According to r2SCAN meta-GGA, CaBiSe2F (space group P4/nmm) has a hole mass (harmonic mean over directions) of 0.175 m_e and a median energy of the optical transitions of 2.216 eV.
According to r2SCAN meta-GGA, Na2ZnBr4 (space group Cmmm) (+1% (001) biaxial strain) (remark: doubtful) has a hole mass (harmonic mean over directions) of 1.190 m_e.
Measurements on unstrained ZnO (wurtzite, P63mc) find a hole mass of 0.59 m_e (single value). At the r2SCAN meta-GGA level, wurtzite zinc(II) oxide (space group P63mc) (+2.4% biaxial (10-10) strain at constant perpendicular cell length) shows a hole mass (harmonic mean over directions) of 0.574 m_e, an energy relative to the unstrained cell of 13.23 meV/atom and a mean in-plane stress, positive in tension of 7.154 GPa.
According to WC, ordered K0.25Rb0.75LiTe (space group I4mm) (-1% (001) biaxial strain) (remark: doubtful) has a hole mass (harmonic mean over directions) of 0.745 m_e.
At the r²SCAN+rVV10 level, Pb3Cd2S5 (space group I4/mmm) (+1.5% (100) biaxial strain) shows a hole mass (harmonic mean over directions) of 0.239 m_e, an energy relative to the unstrained cell of 3.767 meV/atom and a mean in-plane stress, positive in tension of 1.657 GPa.
According to TM, BiAs5Se6Te3 (space group P3m1) has a hole mass (harmonic mean over directions) of 0.401 m_e.
According to AM05, CaPbHgO2Cl2 (space group Cm) (remark: doubtful) has a hole mass (harmonic mean over directions) of 1.691 m_e.
According to DFT (PBEsol), NaSrHgBi (space group F-43m) (remark: doubtful) has a hole mass (harmonic mean over directions) of 0.259 m_e.
At the r2SCAN meta-GGA level, In3GaSe3S (space group R3m) shows a hole mass (harmonic mean over directions) of 0.268 m_e.
According to LAK, Cs5AuO2Se (space group P4/mmm) (remark: doubtful) has a hole mass (harmonic mean over directions) of 1.958 m_e.
According to r2SCAN meta-GGA, Ca2CN2H2 (space group P-3m1) has a hole mass (harmonic mean over directions) of 1.417 m_e, a shear modulus (Hill average) of 18.10 GPa, a Young's modulus (Hill average) of 49.28 GPa, an elastic constant C11 of 95.73 GPa and an elastic constant C12 of 30.70 GPa.
At the optB88-vdW level, germanium oxide (GeO2) (space group I41/amd) shows a hole mass (harmonic mean over directions) of 2.943 m_e.
According to r2SCAN meta-GGA, SrZnSSe (space group R3m) has a hole mass (harmonic mean over directions) of 0.486 m_e.
According to DFT (PBEsol), Ba2MgSO6 (space group Fm-3m) (remark: doubtful) has a hole mass (harmonic mean over directions) of 1.567 m_e.
According to rev-vdW-DF2, In2AlTeSe2 (space group Cm) (-3% biaxial (001) strain at constant perpendicular cell length) has a hole mass (harmonic mean over directions) of 0.243 m_e, an energy relative to the unstrained cell of 15.53 meV/atom and a mean in-plane stress, positive in tension of -2.895 GPa.
According to DFT-LDA, rhombohedral boron nitride (4.5 GPa) (remark: doubtful) has a hole mass (harmonic mean over directions) of 0.871 m_e.
According to r2SCAN meta-GGA, Sr5N2Se2 (space group C2/m) (+3% biaxial strain in the (001) plane, other dimensions held) has a hole mass (harmonic mean over directions) of 1.735 m_e, an energy relative to the unstrained cell of 17.20 meV/atom and a mean in-plane stress, positive in tension of 3.329 GPa.
At the HSE06 hybrid DFT level, SrIn2SnO6 (space group R-3) (remark: doubtful) shows a hole mass (harmonic mean over directions) of 1.752 m_e.
According to DFT (PBEsol), ordered Cd0.125Mg0.375Zn0.5Se (space group P3m1) has a hole mass (harmonic mean over directions) of 0.421 m_e.
At the r²SCAN-L level, cesium cyanide (CsCN) (space group Pmmn) (remark: doubtful) shows a hole mass (harmonic mean over directions) of 2.429 m_e.
According to r2SCAN meta-GGA, Cd5Mg2Te7 (space group R3m) (-2.4% strain along the [0001] axis, no transverse cell relaxation) has a hole mass (harmonic mean over directions) of 0.315 m_e, an energy relative to the unstrained cell of 4.503 meV/atom and a uniaxial stress, positive in tension of -1.599 GPa.
At the OFR2 level, C12H16NiO2S8 (space group P-1) (4 GPa) shows a hole mass (harmonic mean over directions) of 1.290 m_e.
According to r2SCAN meta-GGA, Pb2Zn5S5Se2 (space group R3m) (with the lattice vectors of Cd2Zn5S5Se2) has a hole mass (harmonic mean over directions) of 0.705 m_e.
At the r2SCAN meta-GGA level, AgSc4AlSe8 (space group P-42m) (+1.2% axial strain in the [100] direction) shows a hole mass (harmonic mean over directions) of 1.206 m_e, an energy relative to the unstrained cell of 0.212 meV/atom and a uniaxial stress, positive in tension of 0.217 GPa.